crystal & experiment & method & remark & result \\
\hline
W(110)/Nb$_2$O$_5$(110) (B-type pentoxide structure) & - & r2SCAN+rVV10 with HSE06 band edges & - & Schottky barrier height for electrons 0.41 eV \\
CuPd(110)/WO$_3$(010) (monoclinic tungsten trioxide structure) & - & r2SCAN+rVV10 with HSE06 band edges & - & Schottky barrier height for electrons 0.10 eV \\
Pt(001)/Ta$_2$O$_5$(100) (B-type pentoxide structure) & Pt on Ta2O5: Schottky barrier for electrons = 0.7 eV (film, in Pt/Ta2O5/HfO2-x/Ti memristor stack) & r2SCAN+rVV10 with HSE06 band edges & - & Schottky barrier height for electrons 1.31 eV \\
In in contact with Si(111) & In on Si: Schottky barrier for electrons = 0.66 eV (n-type Si, electrochemically deposited polycrystalline metal, I-V) & r2SCAN with HSE06 band edges & this method failed a lab check: a barrier's change between two contacts on one III–V crystal; this method failed a lab check: a barrier's change between two nitrides or other such compounds on Si or Ge & Schottky barrier height for electrons 0.73 eV; Schottky barrier height for holes 0.38 eV \\
Pnma Ni3B(011) on Pca21 ZrO2(100) & - & r2SCAN+rVV10 with HSE06 band edges & this method failed a lab check: a barrier's change between two metals on one substrate & Schottky barrier height for electrons 1.64 eV; Schottky barrier height for holes 3.86 eV \\
TiSi$_2$ in contact with Si(111), with W segregation & - & r2SCAN with HSE06 band edges & this method failed its lab check & Schottky barrier height for electrons 0.48 eV; Schottky barrier height for holes 0.63 eV \\
Pm-3m HoRh(111) on P63/mmc MoS2(0001) & - & r2SCAN+rVV10 with HSE06 band edges & this method failed a lab check: a barrier's change between two metals on one substrate; 4f levels left out & Schottky barrier height for electrons 0.47 eV; Schottky barrier height for holes 0.98 eV \\
Cr(110)/TiNiSn(110) stack & - & r2SCAN+rVV10 with HSE06 band edges & this method failed a lab check: a barrier's change between two metals on one substrate & Schottky barrier height for electrons -0.05 eV; Schottky barrier height for holes 0.64 eV \\